polar orthorhombic (Pca21) Hf$_{0.5}$Zr$_{0.5}$O$_{2}$ with Ga on 6.25% of the cation sites and compensating vacancies on 1.56% of the O sites, clamped to the polar phase's (111) plane at 0% biaxial strain, in its own lowest orientation, one quasi-random Hf15Zr15Ga2O63 cell / PBEsol (remark: not checked against measurements) / shortest pseudocubic lattice parameter: 5.022 angstrom / intermediate pseudocubic lattice constant: 5.048 angstrom / longest pseudocubic axis: 5.237 angstrom
monoclinic (P21/c) HfO2 with Al on 6.25% of the cation sites, compensating vacancies on 1.56% of the O sites and uncompensated vacancies on 3.12% of the O sites, stress-free, one quasi-random Hf30Al2O61 cell / LDA (remark: not checked against measurements) / shortest pseudocubic lattice parameter: 5.043 angstrom / intermediate pseudocubic lattice constant: 5.100 angstrom / longest pseudocubic axis: 5.196 angstrom
HfO$_{2}$:Y,Ce (antipolar Pbca, Y = 6.25% of cations, Ce = 3.12% of cations, compensating V_O = 1.56% of O sites), stress-free, one quasi-random Hf29Y2CeO63 cell / r2SCAN / shortest pseudocubic lattice parameter: 5.040 angstrom / intermediate pseudocubic lattice constant: 5.103 angstrom / longest pseudocubic axis: 5.248 angstrom
Ba-doped, O-deficient tetragonal Hf$_{0.75}$Zr$_{0.25}$O$_{2}$ (P42/nmc) with Ba on 3.12% of cation sites and compensating vacancies on 1.56% of O sites, stress-free, one quasi-random Hf23Zr8BaO63 cell / r2SCAN+rVV10 (remark: not checked against measurements; the tetragonal cell is distorted, and is tetragonal only on average) / shortest pseudocubic lattice parameter: 5.093 angstrom / intermediate pseudocubic lattice constant: 5.114 angstrom / longest pseudocubic axis: 5.134 angstrom